## gadolinium-doped Hf0.5Zr0.5O2 in the polar Pca2_1 phase, Gd on 12.5% of cation sites with compensating V_O on 3.12% of O sites, stress-free, single Hf14Zr14Gd4O62 special quasirandom structure, lowest-barrier path found without constraints for polarization reversal in 32 formula units
r2SCAN+rVV10 results
remark: not checked against measurements
ferroelectric switching barrier: 63.1 meV per formula unit

## wz-GaN with a cation-site La concentration of 16.7%, (0001) thin film, in-plane biaxial strain -1%, one Ga40La8N48 quasirandom supercell, homogeneous ferroelectric switching along the path through the planar h-BN-like configuration
DFT (r2SCAN) results
remark: not checked against measurements
ferroelectric switching barrier: 448.8 meV per formula unit
E_reversed − E_initial (dopants fixed in place): 10.5 meV per formula unit
spontaneous polarisation along c, taken as half the switched charge: 123.7 μC/cm²

## Pca2_1 Hf0.5Zr0.5O2:Sc with 6.25% Sc on the cation sublattice and 1.56% compensating plus 3.12% uncompensated V_O on the O sublattice, 0 GPa, one Hf15Zr15Sc2O61 quasirandom supercell, spatially uniform +P to −P switching, cross-plane oxygen motion through Pbcm
r2SCAN+rVV10 results
remark: not checked against measurements
ferroelectric switching barrier: 145.7 meV per formula unit
E_reversed − E_initial (dopants fixed in place): 16.3 meV per formula unit
spontaneous polarisation along c, taken as half the switched charge: 66.5 μC/cm²

## calcium-doped ZrO2 in the polar Pca2_1 phase, Ca on 3.12% of cation sites with compensating V_O on 1.56% of O sites, (111) film, -3% biaxial strain, Zr31CaO63 SQS cell, homogeneous polarization switching via Pbcm with O crossing the cation planes
DFT (LDA) results
remark: not checked against measurements
ferroelectric switching barrier: 111.0 meV per formula unit
E_reversed − E_initial (dopants fixed in place): -0.2 meV per formula unit
spontaneous polarisation along c, taken as half the switched charge: 67.4 μC/cm²

## polar o-HfO2 with 6.25% of the cations replaced by Ti, (111) film, -1% biaxial strain, Hf30Ti2O64 SQS cell, homogeneous polarization switching via Pbcm with O crossing the cation planes
DFT (PBEsol) results
remark: not checked against measurements
ferroelectric switching barrier: 146.2 meV per formula unit
E_reversed − E_initial (dopants fixed in place): -1.5 meV per formula unit
spontaneous polarisation along c, taken as half the switched charge: 67.0 μC/cm²

## gadolinium-doped ZrO2 in the polar Pca2_1 phase, Gd on 6.25% of cation sites with compensating V_O on 1.56% of O sites, stress-free, single Zr30Gd2O63 special quasirandom structure, lowest-barrier path found without constraints for polarization reversal in 32 formula units
DFT (LDA) results
remark: not checked against measurements
ferroelectric switching barrier: 13.9 meV per formula unit

## polar orthorhombic (Pca21) ZrO2 with Ce on 6.25% of the cation sites, (111) film at +3% biaxial strain, one quasi-random Zr30Ce2O64 cell, uniform polarization reversal through the tetragonal structure
r2SCAN+rVV10 results
remark: not checked against measurements; probably an upper bound; the tetragonal structure is distorted
ferroelectric switching barrier: 9.7 meV per formula unit

## polar o-ZrO2 with 18.8% of the cations replaced by Ti, zero stress, single Zr26Ti6O64 SQS cell, homogeneous polarization switching with polar and spacer layers interchanged
DFT (r2SCAN) results
remark: not checked against measurements; another path to the same state is lower
ferroelectric switching barrier: 20.1 meV per formula unit